DFT results

formula	space group	method	remark	magnetization M [μB/atom]
RuCo4La	Cmmm	DFT-PBEsol	-	1.0
Mn23Si6	Fm-3m	DFT-r2SCAN	-	0.2
ZrMn3Si8B48	Pm	DFT-r2SCAN	the magnetic order is undecided	0.1
Rb2AgNbS4	Fddd	HSEsol	-	0.0